Calculated properties

Crystal	Symmetry	Functional	Result
Ca6Cr2N6H	R-3, no. 148	DFT (r2SCAN)	magnitude of CQ(Cr) 10.3 MHz; frequency of the uppermost Cr NQR line 5.17 MHz; electric field gradient (EFG) Vzz at nitrogen nuclei 1.32 ×10²¹ V/m²; electric field gradient asymmetry η at the nitrogen nucleus 0.30; magnitude of CQ(N) 0.653 MHz; frequency of the uppermost N NQR line 0.540 MHz
CsMn2InCl6	C2/c	r2SCAN+U+rVV10	magnitude of CQ(Mn) 29.0 MHz; frequency of the uppermost Mn NQR line 8.49 MHz; electric field gradient (EFG) Vzz at indium nuclei 2.57 ×10²¹ V/m²; electric field gradient asymmetry η at the indium nucleus 0.02; magnitude of CQ(In) 48.0 MHz; frequency of the uppermost In NQR line 8.00 MHz
C13H9BrF5N	Pc, no. 7	r2SCAN+rVV10	magnitude of CQ(Br) 58.3 MHz; frequency of the uppermost Br NQR line 30.5 MHz
Sr2Ir3PdGa4	P-4m2, no. 115	DFT (r2SCAN)	magnitude of CQ(Pd) 171 MHz; frequency of the uppermost Pd NQR line 51.3 MHz
KCu2MoCl8	P-1, no. 2	r2SCAN+U+rVV10	magnitude of CQ(Cu) 42.2 MHz; frequency of the uppermost Cu NQR line 21.3 MHz; electric field gradient (EFG) Vzz at molybdenum nuclei 9.51 ×10²¹ V/m²; electric field gradient asymmetry η at the molybdenum nucleus 0.98; magnitude of CQ(Mo) 5.06 MHz; frequency of the uppermost Mo NQR line 1.34 MHz
Ca4PdCu	C2/c, no. 15	DFT (r2SCAN)	magnitude of CQ(Cu) 10.5 MHz; frequency of the uppermost Cu NQR line 5.29 MHz
CaNbGe3	P63/mmc, no. 194	DFT (r2SCAN)	magnitude of CQ(Nb) 57.0 MHz; frequency of the uppermost Nb NQR line 9.51 MHz; electric field gradient (EFG) Vzz at germanium nuclei 3.78 ×10²¹ V/m²; electric field gradient asymmetry η at the germanium nucleus 0.12; magnitude of CQ(Ge) 17.9 MHz; frequency of the uppermost Ge NQR line 2.98 MHz
MgCrTeO6	P-31c, no. 163	DFT (r2SCAN)	magnitude of CQ(O) 7.14 MHz; frequency of the uppermost O NQR line 2.09 MHz